- orthorhombic Cu3Sn (100)/trigonal ZrSe2 (0001) Schottky contact: r²SCAN+rVV10 with HSE06 band edges (remark: this method failed a lab check: a barrier's change between two metals on one substrate) electron barrier 0.13 eV, hole barrier 0.72 eV
- La3Se4 deposited on Si (111): r²SCAN with HSE06 band edges (remark: this method failed its lab check) electron barrier 0.26 eV, hole barrier 0.86 eV
- NiAl on BP(001): r²SCAN with HSE06 band edges (remark: this method failed a lab check: a barrier's change between two contacts on one III–V crystal; this method failed a lab check: a barrier's change between two nitrides or other such compounds on Si or Ge) electron barrier 1.31 eV, hole barrier 0.64 eV
- Pnnm CuSe2(010) on Fm-3m BaSe(100): r²SCAN+rVV10 with HSE06 band edges (remark: this method failed a lab check: a barrier's change between two metals on one substrate) electron barrier 2.09 eV, hole barrier 0.57 eV
- I4/mcm Pt3Ge(101) on P63/mmc GaS(0001): r²SCAN+rVV10 with HSE06 band edges (remark: this method failed a lab check: a barrier's change between two metals on one substrate) electron barrier 0.64 eV, hole barrier 1.63 eV
- B20 PdGa (110)/rhombohedral GeTe (11-20) Schottky contact: r²SCAN+rVV10 with HSE06 band edges (remark: this method failed a lab check: a barrier's change between two metals on one substrate) electron barrier 0.82 eV
- β-silicon nitride-structured Si3N4 (0001) covered by Pt (111): r²SCAN+rVV10 with HSE06 band edges electron barrier 4.17 eV
- Sn in place of Si at the interface of PtSi(110) on Si(111), 1.3×10¹⁴ per cm²: HSE06 (remark: an idealized interface; the same calculation in r2SCAN failed its lab check) electron barrier 0.53 eV, hole barrier 0.62 eV
- tetragonal CuAl2 (101)/rock-salt NiO (100) Schottky contact: r²SCAN+rVV10 with HSE06 band edges (remark: this method failed a lab check: a barrier's change between two metals on one substrate) electron barrier 2.29 eV, hole barrier 2.34 eV
- MoSi2 deposited on Si (111), with interfacial Sc: r²SCAN with HSE06 band edges (remark: this method failed its lab check) electron barrier 0.38 eV, hole barrier 0.74 eV
- Nb3Sn deposited on SiGe (110): r²SCAN with HSE06 band edges (remark: this method failed its lab check) electron barrier 0.61 eV, hole barrier 0.42 eV
- orthorhombic FeAl3Si2 (001)/orthorhombic CaB2O4 (101) Schottky contact: r²SCAN+rVV10 with HSE06 band edges (remark: this method failed a lab check: a barrier's change between two metals on one substrate) electron barrier 1.93 eV, hole barrier 5.29 eV
- Al in place of Si at the interface of PdSi(001) on Si(111), 1.3×10¹⁴ per cm²: r²SCAN (remark: an idealized interface; this method failed its lab check) electron barrier 0.56 eV, hole barrier 0.22 eV
- Zr2Cu deposited on c-BN (110): r²SCAN with HSE06 band edges (remark: this method failed its lab check) electron barrier 3.24 eV, hole barrier 2.55 eV
- LiYF4 (112) covered by Be (0001): r²SCAN+rVV10 with HSE06 band edges electron barrier 4.40 eV
- Pd(111) on HfO2(001) (tetragonal zirconia structure): r²SCAN+rVV10 with HSE06 band edges electron barrier 2.44 eV